Calculated properties

With rev-vdW-DF2, we obtain for the reaction RuCp2* → Ru(Cp)* + (Cp)* on Al/Ru-terminated RuAl(110) (remark: this method puts whole depositions too far uphill) a reaction energy (each species adsorbed separately) of -1.96 eV.
With hybrid DFT (HSE06), we obtain for zirconium-site vanadium in monoclinic ZrO2 (P2_1/c) (charge -1, spin 1, about C1 symmetry, nucleus: V with 7 O at 2.02 to 2.33 Å, part of the defect and with the most spin) (remark: transition-metal guests' couplings missed their lab check; the orbital term is left out, and may be large) a principal ⁵¹V hyperfine value (smallest in size) of -96.7 MHz, a principal ⁵¹V hyperfine value (middle in size) of -145 MHz, a principal ⁵¹V hyperfine value (largest in size) of -183 MHz and a core-polarization part of the isotropic ⁵¹V hyperfine coupling of -241 MHz.